Calculations on the (110) surface of SrGe2O5 (C2/c) (O-terminated, with Sr beneath, from the bulk band edges) with DFT (r2SCAN) yield an EA of 4.54 eV.
With hybrid DFT (HSE06), we obtain for O on N's site next to a vacancy of N in beta-Si3N4 (P63/m) (remark: O_N–v_N(-2) has rearranged away from the named sites; the host may rearrange around O_N(-1)) a pairing energy ((O_{N}–V_{N})⁻² from O_{N}⁻¹ + V_{N}⁻¹, positive if bound) of 1.08 eV.
With r²SCAN+rVV10 with HSE06 band edges, we obtain for the Sb_{Te} defect in Ba2Ge2Te5 (Pna2_1) (Wyckoff position 4a (0.06, 0.68, 0.95)) a trap level Et − Ev (-1/0) of 0.57 eV and a trap depth Ec − Et (-1/0) of 0.78 eV.
Calculations on Cl on O's site in Ba2Si3O8 (P21/c) (site 4e at 0.23 0.23 0.48) with r²SCAN with HSE06 band edges yield a trap level Et − Ev (-1/+1) of 4.77 eV and a trap depth Ec − Et (-1/+1) of 1.53 eV.
Calculations on Mg on Y's site in LaY7O12 (C2/c) (site 4b at 0 0.5 0) with hybrid DFT (HSE06) yield a trap level Et − Ev (-1/+1) of 0.94 eV and a trap depth Ec − Et (-1/+1) of 4.63 eV.
With HSE06 on a learned potential's paths, we obtain for O migration by the vacancy mechanism in orthorhombic LaGaO3 (Pnma) (charge: -2, path: the easiest) an E_mig of 0.35 eV.
With r²SCAN with HSE06 band edges, we obtain for interstitial B in C (Fd-3m) (remark: further charges may be stable) a number of unpaired electrons in the +1 charge state of 0.00, a number of unpaired electrons in the 0 charge state of 1 and a number of unpaired electrons in the -2 charge state of 1.
Calculations on stannite Ag2CdGeSe4 (I-42m) with r²SCAN+rVV10 yield an atomic volume of 26.0 Å3/atom.